Hf2ZrNbS8 (space group P3m1, No. 156) by r2SCAN => average DOS within approximately ±0.4 eV of the Fermi level 0.216 states/eV per atom
TaVMo6 (space group P4/mmm, No. 123), Nb substituting for Ta (Nb(Ta)), 1-in-4 replacement by HSE06 => average DOS within approximately ±0.4 eV of the Fermi level 0.409 states/eV per atom
Ca2TaNb3Ru6 (space group I4mm, No. 107) by HSE12s => average DOS within approximately ±0.4 eV of the Fermi level 0.388 states/eV per atom, ΔE_mix vs. P4/mmm CaNb2Ru3 and P4/mmm CaTa2Ru3 0.583 meV atom⁻¹
Ta3W4Cr (space group P4/mmm, No. 123), Mn substituting for Cr (Mn(Cr)), 1-in-4 replacement by rSCAN => average DOS within approximately ±0.4 eV of the Fermi level 0.531 states/eV per atom
RuCoNiAl (space group I-4m2, No. 119), neutral antisite Ni on the Ru sublattice (Ni(Ru)), 32-atom supercell by r2SCAN => average DOS within approximately ±0.4 eV of the Fermi level 0.693 states/eV per atom, spin polarization near EF -37.61 %, cell spin magnetic moment 28.12 Bohr magnetons, maximum local spin moment 1.977 Bohr magnetons
Fe2CoGaC (space group P2/m, No. 10) by r2SCAN+rVV10 => average DOS within approximately ±0.4 eV of the Fermi level 0.574 states/eV per atom, spin polarization near EF -42.20 %, maximum local spin moment 2.155 Bohr magnetons
Sc2Cd (space group Fmmm, No. 69) by HSE06 => average DOS within approximately ±0.4 eV of the Fermi level 0.853 states/eV per atom
La2AuAl7 (space group P4mm, No. 99), Ga substituting for Al (Ga(Al)) (site 2 of 5), 1-in-28 replacement by r2SCAN+SOC => average DOS within approximately ±0.4 eV of the Fermi level 0.346 states/eV per atom
Ta2Nb4As3P3 (space group Cm, No. 8), Ge substituting for P (Ge(P)) (next to 5 Nb and 1 Ta), 1-in-9 replacement by BEEF-vdW => average DOS within approximately ±0.4 eV of the Fermi level 0.316 states/eV per atom
Pt3Si (space group C2/m, No. 12), In substituting for Si (In(Si)), 1-in-8 replacement by r2SCAN => average DOS within approximately ±0.4 eV of the Fermi level 0.356 states/eV per atom
Ca2AgIn8 (space group P4/mmm, No. 123), Si substituting for In (Si(In)) (site 2 of 3), 1-in-32 replacement by r2SCAN => average DOS within approximately ±0.4 eV of the Fermi level 0.407 states/eV per atom
Ti2CuAl3 (space group P3m1), Pb substituting for Al (site 2 of 3), 16.7% Pb by r2SCAN => average DOS within approximately ±0.4 eV of the Fermi level 0.730 states/eV per atom
NiZnGa (space group P42/mmc), neutral Ni vacancy, 24-atom cell by HSE06 => average DOS within approximately ±0.4 eV of the Fermi level 0.262 states/eV per atom
NbPdGe (space group P-62m, No. 189), neutral antisite Nb on the Ge sublattice (Nb(Ge)) (next to 3 Nb and 6 Pd), 27-atom supercell by PBEsol (remark: doubtful: the average over energy may be far from the value at the Fermi level itself, and can even change the other way) => average DOS within approximately ±0.4 eV of the Fermi level 0.747 states/eV per atom
BaPtSi3 (space group I4mm, No. 107), Au substituting for Pt (Au(Pt)), 1-in-5 replacement by MN15-L => average DOS within approximately ±0.4 eV of the Fermi level 0.312 states/eV per atom
TiAl2 (space group I4/mmm, No. 139), Pb substituting for Al (Pb(Al)), 1-in-18 replacement by TM => average DOS within approximately ±0.4 eV of the Fermi level 0.609 states/eV per atom